Computed values

[r2SCAN meta-GGA] Ta4CoSi (space group No. 97), +1.6% axial strain in the [110] direction: mean transverse normal strain = -0.433 %
[r2SCAN meta-GGA] RbPtO6Cl (space group No. 149), -0.5% axial strain in the [0001] direction: mean transverse normal strain = 0.038 %
[HSE06 hybrid DFT] Ba2ScO3F (space group No. 129), -2.4% axial strain in the [001] direction: mean transverse normal strain = 0.663 %
[r²SCAN+D3(BJ)] AcF2I (space group P-3m1), -1.6% uniaxial strain along [1-100]: mean transverse normal strain = 0.462 %